According to r2SCAN, harmonic, orthorhombic Ge1 Sc1 Si1 (Cmcm, #63) has a root-mean-square displacement of Ge along one axis at 298 K by r2SCAN of 0.0843 Å. According to r2SCAN, harmonic, tetragonal lanthanum iridium germanide LaIrGe (I41md, #109) has a root-mean-square displacement of Ge along one axis at 298 K by r2SCAN of 0.0948 Å.